Simulation summary

Crystal & Space group & Functional & Remark & Result \\
\hline
Cs2F9Nb3 & #12 & r2SCAN+rVV10 & - & ΔE_f -3.06 eV per atom \\
cubic lanthana(110) surface & - & r2SCAN meta-GGA & - & specific surface energy 0.92 J/m2 \\
B30Ca5Si4 & #65 & r2SCAN meta-GGA & - & ΔE_f -0.39 eV per atom \\
C2NTaTcW & #38 & r2SCAN meta-GGA & - & magnetic moment per atom 0.00 μ_B/atom \\
AgCuI2(110) surface & #122 & r2SCAN+rVV10 & perhaps lowered by a distortion & specific surface energy 0.19 J/m2 \\
Bi2Sb2Sr5 & #64 & HSE06 hybrid DFT & - & calculated minimum direct band gap 0.76 eV; calculated band gap with SOC 0.15 eV \\
perovskite BiO3Rh & - & HSE06 hybrid DFT & - & average volume per atom 12.0 Å³/atom \\
K2PdS12Si5(100) surface & #127 & r2SCAN meta-GGA & - & ionisation energy 5.55 eV \\